DFT results

hydroxyl-covered anatase TiO₂(001) with a terminal OH density of 4.7 × 10¹⁴ cm⁻², surface Ti atom (bonded to 5 O, and to O of the adsorbate; 1.6 Å below the adsorbate-free surface's top heavy atom) beside intact adsorbed EtOH, θ = 0.78 nm⁻² / r2SCAN+rVV10 (remark: the real surface's full reconstruction is left out) / smallest bond length d(Ti–O): 1.82 angstrom / distance from Ti to its farthest bonded O neighbor: 1.99 angstrom / Ti–O bond length to the adsorbate: 2.16 angstrom